First-principles data

triclinic ScAlSiO5 (P-1, no. 2) by r2SCAN -> ρ 3.63 g/cc, energy relative to competing phases 55 meV/atom, cohesive energy (E_coh) 6.66 eV atom⁻¹
monoclinic LaTiSbS6 (P21/m, no. 11) by r²SCAN+rVV10 -> ρ 4.28 g/cc, energy relative to competing phases 126 meV/atom, cohesive energy (E_coh) 4.58 eV atom⁻¹
orthorhombic Cr2Cu5Ga3 (Pmm2, no. 25) by r2SCAN -> ρ 8.09 g/cc, energy relative to competing phases 18 meV/atom, cohesive energy (E_coh) 3.59 eV atom⁻¹, N(EF) 0.32 per eV per atom
triclinic MgSc2WO4N2 (P1, no. 1) by r2SCAN -> ρ 5.68 g/cc, energy relative to competing phases 109 meV/atom, cohesive energy (E_coh) 6.42 eV atom⁻¹
trigonal Mo3PN4 (P-31m, no. 162) by r²SCAN+rVV10 -> ρ 6.92 g/cc, energy relative to competing phases 73 meV/atom, cohesive energy (E_coh) 5.65 eV atom⁻¹, N(EF) 0.10 per eV per atom
monoclinic NaMnO2 (sodium manganese dioxide) (P21/c, no. 14) by r²SCAN+U -> ρ 4.29 g/cc, energy relative to competing phases 35 meV/atom; vs measured: NaMnO2 (β, Pmmn): density 4.2 g/cm³
Nb3In6Si (C2/m) by r2SCAN -> ρ 7.51 g/cc, energy relative to competing phases 64 meV/atom, cohesive energy (E_coh) 4.03 eV atom⁻¹, N(EF) 0.45 per eV per atom
tetragonal LaRhAl4Si2 (P4/mmm, no. 123) by r2SCAN -> ρ 4.64 g/cc, energy relative to competing phases -48 meV/atom, cohesive energy (E_coh) 4.82 eV atom⁻¹, N(EF) 0.30 per eV per atom
tetragonal KSrNbVO6 (I4122, no. 98) by r2SCAN -> ρ 5.02 g/cc, energy relative to competing phases 42 meV/atom, cohesive energy (E_coh) 5.96 eV atom⁻¹, N(EF) 0.09 per eV per atom
monoclinic RuSbTe4 (P2/m, no. 10) by r²SCAN+rVV10 -> ρ 7.40 g/cc, energy relative to competing phases 52 meV/atom, cohesive energy (E_coh) 3.46 eV atom⁻¹, N(EF) 0.34 per eV per atom
triclinic ScWP2 (P1, no. 1), NSP calculation by r²SCAN+rVV10 -> ρ 7.22 g/cc, cohesive energy (E_coh) 5.92 eV atom⁻¹, N(EF) 0.282 per eV per atom
monoclinic LiBaRuF6 (P21/c, no. 14) by r2SCAN -> ρ 4.86 g/cc, energy relative to competing phases 45 meV/atom, cohesive energy (E_coh) 4.64 eV atom⁻¹
tetragonal MnZrSe3 (I41/amd, no. 141) by r²SCAN+rVV10 -> ρ 5.12 g/cc, energy relative to competing phases 51 meV/atom, cohesive energy (E_coh) 4.77 eV atom⁻¹
tetragonal SnSi2O5 (I41/amd, no. 141) by r²SCAN+rVV10 -> ρ 4.22 g/cc, energy relative to competing phases 311 meV/atom, cohesive energy (E_coh) 5.76 eV atom⁻¹
tetragonal KCo4O8 (I4/m, no. 87) by r2SCAN -> ρ 5.31 g/cc, energy relative to competing phases -43 meV/atom, cohesive energy (E_coh) 4.63 eV atom⁻¹, N(EF) 0.17 per eV per atom
Mg3RuO5 (P21/m) by r2SCAN -> ρ 4.77 g/cc, energy relative to competing phases 43 meV/atom, cohesive energy (E_coh) 5.18 eV atom⁻¹, N(EF) 0.15 per eV per atom
Sr3Au2O4 (Pmmn) by r2SCAN -> ρ 7.37 g/cc, cohesive energy (E_coh) 4.51 eV atom⁻¹
trigonal Ti9N (P-3m1, no. 164) by r2SCAN -> ρ 4.65 g/cc, energy relative to competing phases 58 meV/atom, cohesive energy (E_coh) 5.07 eV atom⁻¹, N(EF) 1.00 per eV per atom
cubic Co2IrSn (F-43m, no. 216) by r2SCAN -> ρ 12.54 g/cc, energy relative to competing phases 179 meV/atom, cohesive energy (E_coh) 4.91 eV atom⁻¹, N(EF) 0.66 per eV per atom
monoclinic FeGeS2 (C2/c, no. 15) by r²SCAN+rVV10 -> ρ 3.51 g/cc, energy relative to competing phases 71 meV/atom, cohesive energy (E_coh) 4.15 eV atom⁻¹
trigonal LaMg3InAs4 (P3m1, no. 156) by r²SCAN+rVV10 -> ρ 4.47 g/cc, energy relative to competing phases 19 meV/atom, cohesive energy (E_coh) 3.63 eV atom⁻¹, N(EF) 0.02 per eV per atom
orthorhombic Pd6SiB (Pmc21, no. 26) by r2SCAN -> ρ 10.32 g/cc, cohesive energy (E_coh) 4.83 eV atom⁻¹, N(EF) 0.406 per eV per atom
monoclinic Ti4Te5 (C2/c, no. 15) by r²SCAN+rVV10 -> ρ 6.26 g/cc, energy relative to competing phases 19 meV/atom, cohesive energy (E_coh) 4.42 eV atom⁻¹, N(EF) 0.56 per eV per atom
triclinic Ge3Se7 (P-1, no. 2) by r²SCAN+rVV10 -> ρ 4.31 g/cc, energy relative to competing phases 51 meV/atom, cohesive energy (E_coh) 3.33 eV atom⁻¹; vs measured: Ge3Se7 (amorphous, glass): density 4.277 g/cm³ (ultrasonic)
triclinic AgGaSnO2 (P1, no. 1), NSP calculation by r²SCAN+rVV10 -> ρ 7.65 g/cc, cohesive energy (E_coh) 4.37 eV atom⁻¹, N(EF) 0.09 per eV per atom
hexagonal FeScO3 (P63/mmc, no. 194) by r²SCAN+U -> ρ 4.38 g/cc, energy relative to competing phases 33 meV/atom
Y2Mg4C3Se (P-3m1) by r2SCAN -> ρ 3.77 g/cc, energy relative to competing phases 314 meV/atom, cohesive energy (E_coh) 4.30 eV atom⁻¹
monoclinic GaMoTe2 (C2/m, no. 12) by r²SCAN+rVV10 -> ρ 5.74 g/cc, energy relative to competing phases 55 meV/atom, cohesive energy (E_coh) 3.80 eV atom⁻¹, N(EF) 0.23 per eV per atom
tetragonal KNbMoO6 (P4bm, no. 100) by r²SCAN+rVV10 -> ρ 4.39 g/cc, energy relative to competing phases 45 meV/atom, cohesive energy (E_coh) 5.89 eV atom⁻¹
hexagonal NbC (niobium carbide) (P63/mmc, no. 194), NSP calculation by r2SCAN -> ρ 7.62 g/cc, cohesive energy (E_coh) 7.59 eV atom⁻¹, N(EF) 0.353 per eV per atom; vs measured: NbC (Fm-3m): cohesive energy 384 kcal/mol; NbC (cubic, Fm-3m): density 7.82 g/cm³ (298 K)
trigonal Au2RuMoO6 (P3, no. 143) by r2SCAN -> ρ 8.51 g/cc, energy relative to competing phases 58 meV/atom, cohesive energy (E_coh) 4.73 eV atom⁻¹, N(EF) 0.20 per eV per atom
orthorhombic Al3BC3 (Pnma, no. 62) by r2SCAN -> ρ 2.66 g/cc, energy relative to competing phases -30 meV/atom, cohesive energy (E_coh) 5.91 eV atom⁻¹; vs measured: Al3BC3 (phase not stated): density 2.58 g/cm³ (ceramic)